Computed values

Task: estimate the DFT-r2SCAN result for orthorhombic NiPtSi2 in Pmc21.
Answer: formation energy -0.58 eV per atom

Q: What does r2SCAN+rVV10 give for triclinic As2MoO9Rb2 in P-1?
A: The modulus of rigidity (G) is 19 GPa and the Young's modulus is 48 GPa.

Task: estimate the DFT-r2SCAN result for tetragonal CdCu2S4Si in I-42m.
Answer: volumetric mass density 4.31 g/cm^3, decomposition energy (negative if stable) -16 meV per atom and energy of cohesion 3.80 eV per atom
Experimentally, CdCu2S4Si (orthorhombic, Pmn21) has a density of 4.27 g/cm³ (X-ray density).

Q: What does DFT-r2SCAN give for the (01-15) surface of Hf3Ru4In in R-3m?
A: The workfunction is 3.86 eV.

Q: What does DFT-r2SCAN give for orthorhombic S2Sc3Si in Immm?
A: The compression modulus is 94 GPa.

Q: What does an optimally tuned hybrid (PBE-based) give for monoclinic KNa3O5W in C2/m?
A: The tuned short-range Hartree–Fock exchange fraction is 27.3 % and the quadratic spread of the Wannier function used to tune the functional is 2.64 Å².

Task: estimate the DFT-r2SCAN result for the (101) surface of Hf5Ge4 in Pnma.
Answer: workfunction 4.09 eV

Task: estimate the DFT-r2SCAN result for cubic AsBaRh in P213.
Answer: volumetric mass density 6.99 g/cm^3, decomposition energy (negative if stable) -77 meV per atom, energy of cohesion 4.47 eV per atom and D(EF) 0.27 per eV per atom

Q: What does r2SCAN+U give for cubic Fe4MnO8Zn in F-43m?
A: The OH adsorption free energy is 0.94 eV, the O₂ evolution overvoltage is 0.99 V, the ΔG_O* − ΔG_OH* is 2.22 eV and the unsigned offset of the step free energy ΔG(OH → O) from 1.6 eV is 0.62 eV.

Task: estimate the r2SCANh result for 3R-cuprous ferrite.
Answer: calculated bandgap energy 1.57 eV
When it is measured, the band gap is 1.5 eV (p-type).

Q: What does r2SCAN, against HSE06's band edges give for the Cl_i defect in orthorhombic calcium zirconate?
A: The donor energy level below the bottom of the conduction band is 3.45 eV, the energy of the defect's acceptor level (E_VBM = 0) is 2.20 eV and the energy separation between the deepest defect level and the nearest band edge is 2.20 eV.

Task: estimate the DD-r2SCANH with spin-orbit coupling result for trigonal Cl4I3Nb3Se in P3m1.
Answer: calculated bandgap energy 1.66 eV